Relaxed structures from a DFT study of an O vacancy near the interface of HfO2 on GaN(0001)

They can include metastable forms and reference structures, such as a clean host or a free molecule. Learned potentials proposed many of the starting structures, and made any amorphous part.

A periodic cell (Ga75H4Hf36N75O72), relaxed in HSE06:
262
Lattice="11.4785 0 0 -0.4415 11.47 0 0.3635 -0.1144 23.3649" pbc="T T T"
N 6.72 0.437 0.091
N 8.947 2.616 0.094
N 5.771 3.397 0.088
N 2.568 3.991 0.131
N 4.888 6.404 0.111
N 10.255 7.879 0.091
N 0.993 10.268 0.11
N 0.575 1.613 0.19
N 10.973 4.732 0.164
N 1.851 7.043 0.159
N 7.003 8.661 0.19
N 4.166 9.375 0.205
N 8.005 5.651 0.267
N 9.333 10.943 0.329
N 3.664 1 0.366
Ga 4.37 4.589 0.729
Ga 0.558 8.44 0.698
Ga 8.825 9.088 0.717
Ga 8.485 0.859 0.794
Ga 10.73 2.926 0.831
Ga 7.541 3.803 0.784
Ga 1.26 5.279 0.806
Ga 9.832 6.121 0.827
Ga 5.839 10.091 0.844
Ga 2.797 10.616 0.766
Ga 5.388 1.645 0.872
Ga 2.247 2.218 0.912
Ga 6.623 6.88 0.926
Ga 3.573 7.635 0.888
Ga -0.333 11.406 0.986
N 4.443 4.588 2.727
N 0.513 8.405 2.706
N 8.883 9.146 2.72
N 8.468 0.773 2.757
N 5.378 1.552 2.804
N 2.268 2.269 2.844
N 10.676 3.013 2.799
N 7.573 3.827 2.757
N 1.355 5.33 2.769
N 9.775 6.113 2.782
N 6.664 6.87 2.835
N 3.581 7.637 2.818
N 5.826 9.987 2.797
N 2.729 10.68 2.76
N -0.374 11.427 2.883
Ga 6.711 0.284 3.429
Ga 3.61 0.989 3.411
Ga 8.9 2.547 3.413
Ga 5.794 3.347 3.397
Ga 2.695 4.073 3.407
Ga 11.082 4.813 3.414
Ga 8.016 5.602 3.425
Ga 4.89 6.349 3.426
Ga 1.799 7.118 3.395
Ga 10.225 7.906 3.38
Ga 7.132 8.675 3.407
Ga 4.057 9.431 3.405
Ga 0.981 10.149 3.424
Ga 9.31 10.921 3.41
Ga 0.503 1.758 3.468
N 6.702 0.245 5.372
N 3.603 0.995 5.362
N 0.497 1.767 5.407
N 8.898 2.534 5.377
N 5.804 3.316 5.352
N 2.705 4.071 5.367
N 11.089 4.824 5.378
N 8.01 5.6 5.378
N 4.911 6.361 5.374
N 1.813 7.119 5.362
N 10.215 7.892 5.353
N 7.131 8.654 5.365
N 4.047 9.412 5.363
N 0.954 10.165 5.379
N 9.324 10.932 5.366
Ga 11.535 -0.03 5.996
Ga 8.462 0.744 6.013
Ga 5.372 1.518 5.971
Ga 2.276 2.274 5.983
Ga 10.658 3.048 6.033
Ga 7.573 3.812 5.996
Ga 4.475 4.58 5.991
Ga 1.375 5.339 6.006
Ga 9.777 6.112 6.008
Ga 6.678 6.878 6.006
Ga 3.581 7.635 5.997
Ga 0.493 8.387 6.014
Ga 8.89 9.155 6.019
Ga 5.809 9.926 5.999
Ga 2.722 10.68 5.997
N 11.534 -0.016 7.95
N 5.382 1.496 7.912
N 2.278 2.27 7.929
N 7.582 3.801 7.949
N 4.487 4.574 7.935
N 2.716 10.678 7.944
N 8.464 0.725 7.967
N 10.667 3.048 8.007
N 1.377 5.335 7.975
N 9.772 6.104 7.973
N 6.673 6.876 7.968
N 3.577 7.628 7.961
N 0.484 8.384 7.974
N 8.889 9.157 7.979
N 5.801 9.912 7.95
Ga 3.617 1.001 8.537
Ga 5.804 3.276 8.534
Ga 2.725 4.049 8.542
Ga 6.688 0.217 8.584
Ga 0.529 1.751 8.592
Ga 8.888 2.506 8.582
Ga 11.09 4.848 8.635
Ga 7.999 5.597 8.583
Ga 4.903 6.357 8.594
Ga 1.817 7.122 8.603
Ga 10.193 7.883 8.641
Ga 7.123 8.662 8.634
Ga 4.042 9.41 8.595
Ga 0.939 10.183 8.561
Ga 9.35 10.929 8.635
N 6.695 0.197 10.531
N 3.639 1.005 10.462
N 5.81 3.251 10.461
N 2.758 4.033 10.479
N 7.974 5.584 10.534
N 0.933 10.194 10.496
N 0.56 1.76 10.567
N 8.886 2.479 10.554
N 11.098 4.853 10.647
N 4.875 6.352 10.561
N 1.794 7.114 10.586
N 10.184 7.878 10.599
N 7.11 8.671 10.588
N 4.026 9.413 10.552
N 9.374 10.932 10.6
Ga 2.364 2.264 11.122
Ga 10.668 3.024 11.068
Ga 7.543 3.781 11.052
Ga 4.519 4.524 11.116
Ga 1.462 5.276 11.126
Ga 6.662 6.888 11.149
Ga 0.465 8.446 11.116
Ga 2.702 10.715 11.083
Ga 11.576 -0.026 11.248
Ga 8.437 0.664 11.163
Ga 5.391 1.487 11.162
Ga 3.561 7.652 11.189
Ga 9.697 6.119 11.294
Ga 8.875 9.156 11.336
Ga 5.768 9.934 11.27
O 10.587 2.775 12.917
O 7.505 3.668 12.922
O 4.784 4.211 12.943
O 2.047 5.259 12.938
H 8.851 9.247 12.892
O 2.497 11.014 12.869
O 5.363 1.258 12.963
O 2.493 2.379 13.017
O 6.399 6.871 12.991
O 0.629 8.62 12.988
O 0.329 0.066 13.121
O 8.301 0.595 13.089
O 9.26 6.242 13.068
O 3.389 7.851 13.075
O 5.649 9.906 13.132
Hf 8.806 2.455 13.895
Hf 1.524 7.035 13.888
Hf 0.686 1.914 13.976
Hf 6.417 5.074 14.094
Hf 3.917 0.808 14.168
Hf 5.13 8.015 14.187
Hf 3.321 4.325 14.331
Hf 1.221 10.186 14.339
O 4.695 6.016 14.62
Hf 6.873 11.068 14.617
O 11.429 5.979 14.684
O 8.985 4.084 15.045
Hf 9.419 6.181 15.004
O 6.8 8.992 14.999
O 1.872 0.804 15.158
O 1.465 3.404 15.177
O 3.076 10.447 15.174
O 10.451 1.816 15.356
O 2.408 5.898 15.411
O 7.735 1.695 15.503
O 3.964 2.507 15.45
O 1.438 8.281 15.462
O 5.566 0.362 15.557
O 7.422 6.264 15.564
O 6.007 4.062 15.786
O 11.329 10.162 15.813
O 8.525 10.719 15.886
O 4.275 8.359 16.112
O 9.675 7.933 16.235
Hf 0.684 4.932 16.319
Hf 10.705 0.172 16.681
Hf 6.016 2.198 16.713
Hf 7.817 8.85 16.679
Hf 9.363 3.127 16.89
O 9.97 5.269 16.854
Hf 4.182 10.356 16.864
Hf 2.524 2.181 17.023
Hf 2.97 7.09 17.009
Hf -0.006 8.563 17.17
O 6.223 10.149 17.168
O 2.429 4.306 17.326
O 4.628 5.83 17.328
Hf 6.652 5.443 17.419
O 0.774 6.591 17.453
O 0.841 1.201 17.569
O 7.533 3.43 17.578
O 11.349 3.599 17.608
O 3.536 0.48 17.727
O 6.88 7.481 17.888
O 2.069 8.887 17.856
O 9.792 1.436 18.03
O 4.395 2.776 18.117
O 10.566 10.175 18.181
O 6.108 0.89 18.378
O 8.134 9.516 18.74
Hf 3.796 4.681 18.808
O 8.373 5.789 18.826
Hf 10.322 5.614 18.858
O 4.426 9.811 18.87
O 3.037 6.677 19.088
O 10.571 7.628 19.104
Hf 11.515 2.268 19.202
O 5.842 4.794 19.244
Hf 6.357 10.52 19.197
O 2.072 2.837 19.365
Hf 4.334 1.085 19.635
O 10.059 3.722 19.652
Hf 7.838 7.59 19.743
Hf 2.834 8.897 19.715
Hf 9.637 10.455 19.96
O 11.399 0.548 20.305
O 8.353 0.132 20.441
O 2.349 10.701 20.352
O 5.539 2.456 20.721
O 5.721 0 20.769
O 1.34 5.156 20.918
O 1.396 7.907 20.904
O 3.894 4.676 20.959
O 9.033 8.691 20.977
O 10.035 5.897 21.064
O 4.055 7.938 21.089
Hf 6.133 4.376 21.156
O 6.824 6.472 21.175
O 11.15 9.845 21.238
O 2.929 1.473 21.306
O 11.636 2.838 21.302
O 7.918 3.392 21.277
Hf 10.863 7.801 21.277
Hf 7.1 1.317 21.502
Hf 2.098 3.343 21.468
Hf 2.689 6.435 21.469
Hf 1.442 -0.071 21.604
Hf 9.979 3.926 21.687
Hf 5.797 8.073 22.028
H 8.273 5.767 22.641
H 3.968 0.993 22.715
H 9.8 10.836 22.685

A periodic cell (Ga75H4Hf36N75O72, charge -1, net moment 1 μB), relaxed in HSE06:
262
Lattice="11.4785 0 0 -0.4415 11.47 0 0.3635 -0.1144 23.3649" pbc="T T T"
N 6.72 0.439 0.081
N 8.946 2.615 0.075
N 5.771 3.396 0.07
N 2.564 3.989 0.117
N 10.97 4.731 0.147
N 4.887 6.403 0.095
N 1.849 7.04 0.148
N 10.256 7.879 0.085
N 0.993 10.268 0.101
N 0.575 1.608 0.172
N 7.002 8.66 0.181
N 4.165 9.374 0.194
N 8.006 5.649 0.255
N 9.331 10.941 0.32
N 3.665 0.998 0.359
Ga 4.368 4.587 0.722
Ga 0.558 8.439 0.698
Ga 8.823 9.088 0.717
Ga 8.484 0.859 0.789
Ga 10.729 2.923 0.822
Ga 7.541 3.802 0.778
Ga 1.257 5.276 0.801
Ga 9.831 6.119 0.822
Ga 5.838 10.092 0.839
Ga 2.796 10.614 0.764
Ga 5.389 1.645 0.868
Ga 2.246 2.215 0.905
Ga 6.624 6.878 0.922
Ga 3.571 7.632 0.884
Ga -0.335 11.404 0.981
N 8.467 0.773 2.749
N 7.572 3.826 2.746
N 4.442 4.587 2.716
N 0.512 8.404 2.699
N 8.882 9.146 2.714
N 5.378 1.553 2.798
N 2.267 2.268 2.834
N 10.676 3.011 2.787
N 1.353 5.328 2.76
N 9.774 6.112 2.773
N 6.663 6.869 2.829
N 3.58 7.635 2.811
N 5.825 9.987 2.789
N 2.728 10.679 2.753
N -0.375 11.426 2.876
Ga 6.71 0.283 3.427
Ga 3.609 0.989 3.409
Ga 8.899 2.547 3.41
Ga 5.794 3.347 3.395
Ga 2.694 4.072 3.404
Ga 11.081 4.812 3.412
Ga 8.015 5.601 3.422
Ga 4.889 6.348 3.425
Ga 1.798 7.117 3.394
Ga 10.224 7.904 3.379
Ga 7.13 8.675 3.406
Ga 4.056 9.43 3.405
Ga 0.981 10.148 3.423
Ga 9.309 10.921 3.409
Ga 0.502 1.757 3.466
N 5.804 3.315 5.349
N 10.215 7.891 5.35
N 6.702 0.244 5.369
N 3.603 0.994 5.36
N 0.497 1.765 5.404
N 8.897 2.533 5.373
N 2.705 4.07 5.363
N 11.089 4.822 5.374
N 8.01 5.599 5.375
N 4.911 6.359 5.372
N 1.813 7.118 5.359
N 7.13 8.654 5.364
N 4.046 9.411 5.362
N 0.953 10.164 5.377
N 9.324 10.931 5.364
Ga 11.535 -0.03 5.998
Ga 8.462 0.743 6.014
Ga 5.372 1.517 5.972
Ga 2.276 2.274 5.984
Ga 10.657 3.047 6.034
Ga 7.573 3.812 5.996
Ga 4.474 4.578 5.992
Ga 1.375 5.338 6.008
Ga 9.777 6.111 6.009
Ga 6.678 6.876 6.008
Ga 3.581 7.633 5.998
Ga 0.492 8.385 6.016
Ga 8.89 9.153 6.021
Ga 5.808 9.925 6.001
Ga 2.721 10.679 5.998
N 5.381 1.496 7.915
N 2.277 2.27 7.932
N 4.485 4.573 7.938
N 2.714 10.677 7.948
N 11.534 -0.016 7.954
N 8.463 0.725 7.971
N 10.666 3.046 8.01
N 7.581 3.801 7.952
N 1.376 5.334 7.978
N 9.772 6.105 7.976
N 6.673 6.876 7.972
N 3.576 7.628 7.964
N 0.482 8.384 7.978
N 8.887 9.158 7.982
N 5.8 9.913 7.953
Ga 3.616 1 8.539
Ga 5.803 3.276 8.536
Ga 2.723 4.05 8.547
Ga 6.687 0.216 8.587
Ga 0.529 1.751 8.596
Ga 8.888 2.506 8.585
Ga 11.089 4.847 8.64
Ga 8 5.597 8.587
Ga 4.902 6.356 8.596
Ga 1.816 7.121 8.607
Ga 10.191 7.883 8.646
Ga 7.122 8.662 8.637
Ga 4.041 9.409 8.597
Ga 0.938 10.181 8.565
Ga 9.35 10.928 8.638
N 6.695 0.195 10.537
N 3.64 1.003 10.467
N 5.81 3.25 10.467
N 2.759 4.033 10.488
N 7.975 5.585 10.542
N 0.932 10.191 10.504
N 0.562 1.757 10.577
N 8.886 2.477 10.563
N 4.875 6.351 10.568
N 1.795 7.113 10.598
N 10.181 7.878 10.61
N 7.11 8.673 10.595
N 4.027 9.414 10.559
N 9.374 10.931 10.607
N 11.097 4.852 10.659
Ga 2.366 2.263 11.125
Ga 10.669 3.024 11.071
Ga 7.545 3.782 11.054
Ga 4.521 4.525 11.121
Ga 1.461 5.274 11.136
Ga 6.662 6.888 11.149
Ga 0.463 8.442 11.123
Ga 2.701 10.713 11.085
Ga 8.437 0.663 11.166
Ga 5.392 1.486 11.164
Ga 3.561 7.652 11.191
Ga 11.575 -0.028 11.253
Ga 9.699 6.118 11.304
Ga 8.873 9.156 11.341
Ga 5.767 9.934 11.274
O 10.588 2.775 12.926
O 7.505 3.667 12.929
H 8.845 9.253 12.899
O 2.499 11.012 12.875
O 5.363 1.261 12.969
O 2.504 2.369 13.026
O 4.793 4.215 12.954
O 2.064 5.253 12.952
O 6.396 6.879 12.997
O 0.629 8.625 13.001
O 0.331 0.065 13.132
O 8.3 0.593 13.1
O 9.243 6.24 13.081
O 3.386 7.855 13.085
O 5.648 9.912 13.142
Hf 8.806 2.454 13.896
Hf 1.527 7.032 13.885
Hf 0.69 1.914 13.975
Hf 6.423 5.082 14.092
Hf 3.915 0.812 14.168
Hf 5.128 8.02 14.19
Hf 3.333 4.329 14.342
Hf 1.223 10.186 14.343
O 4.699 6.022 14.628
Hf 6.874 11.065 14.621
O 11.43 5.975 14.687
Hf 9.422 6.176 15.011
O 6.801 8.988 15.003
O 8.986 4.081 15.05
O 1.868 0.805 15.166
O 1.474 3.401 15.182
O 3.076 10.452 15.182
O 10.452 1.812 15.358
O 2.408 5.899 15.417
O 7.74 1.699 15.514
O 3.968 2.505 15.464
O 1.444 8.273 15.47
O 5.569 0.367 15.558
O 7.427 6.267 15.574
O 6.007 4.068 15.784
O 11.328 10.154 15.815
O 8.527 10.714 15.887
O 4.275 8.367 16.12
O 9.674 7.928 16.242
Hf 0.687 4.928 16.32
Hf 10.708 0.17 16.677
Hf 6.012 2.204 16.711
Hf 7.818 8.847 16.681
Hf 9.362 3.122 16.893
O 9.976 5.257 16.861
Hf 4.188 10.368 16.866
Hf 2.515 2.183 17.033
Hf 2.967 7.1 17.006
Hf -0.008 8.562 17.178
O 6.228 10.154 17.167
O 2.43 4.311 17.332
O 4.629 5.836 17.324
Hf 6.654 5.447 17.422
O 0.76 6.583 17.465
O 0.842 1.179 17.575
O 7.53 3.434 17.582
O 11.364 3.569 17.582
O 3.535 0.483 17.731
O 6.874 7.486 17.893
O 2.055 8.887 17.864
O 9.789 1.429 18.03
O 4.397 2.783 18.121
O 10.563 10.176 18.182
O 6.103 0.889 18.37
O 8.133 9.519 18.741
Hf 3.802 4.691 18.805
O 8.378 5.801 18.82
Hf 10.329 5.63 18.856
O 4.426 9.806 18.867
O 3.04 6.685 19.081
O 10.565 7.642 19.103
Hf 11.512 2.262 19.196
O 5.843 4.805 19.246
Hf 6.356 10.521 19.198
O 2.07 2.814 19.35
Hf 4.333 1.097 19.635
O 10.066 3.73 19.633
Hf 7.838 7.594 19.746
Hf 2.833 8.901 19.717
Hf 9.635 10.457 19.96
O 11.394 0.55 20.308
O 8.35 0.136 20.436
O 2.352 10.704 20.356
O 5.543 2.464 20.714
O 5.72 0.009 20.764
O 1.348 5.151 20.889
O 1.394 7.903 20.898
O 3.894 4.675 20.953
O 9.032 8.696 20.979
O 10.04 5.902 21.054
O 4.051 7.936 21.085
Hf 6.134 4.383 21.162
O 6.83 6.473 21.171
O 11.153 9.848 21.232
O 2.932 1.479 21.301
O 11.634 2.842 21.29
O 7.92 3.401 21.264
Hf 10.862 7.808 21.282
Hf 7.101 1.325 21.5
Hf 2.097 3.343 21.463
Hf 2.688 6.433 21.465
Hf 1.441 -0.067 21.607
Hf 9.979 3.928 21.679
Hf 5.793 8.073 22.032
H 8.273 5.769 22.63
H 3.971 0.989 22.708
H 9.797 10.834 22.677
